Calculated properties

Compound; Space group; Case; Functional; Largest eigenvalue of the κl tensor at 300 K (Peierls–Boltzmann equation, DFT-PBEsol) [W/(m K)]; PBEsol lattice thermal conductivity along the least conductive direction at 300 K [W/(m K)]; PBEsol ratio of κph along the most conductive direction to κph along the least conductive at 300 K; Average κL at 300 K without isotope scattering (PBEsol, phonon BTE) [W/(m K)]; Mean relative phonon linewidth at 300 K (BTE, PBEsol) [%]; Mean free path at which the normalised cumulative κph reaches 0.5 at 300 K in PBEsol BTE calculations [nm]
NaNbSeS; P3m1; temperature: 300; PBEsol; 11.12; 2.98; 3.7; 8.56; 1.2; 29.2